Computed values

Formula; Symmetry; Case; Functional; Net magnetic moment [μB per atom]
MoVS4; No. 164; +1% uniaxial deformation along [1-100], cell otherwise fixed; DFT (LDA); 0.00
VNbO4; No. 65; -; DFT (r2SCAN); 0.33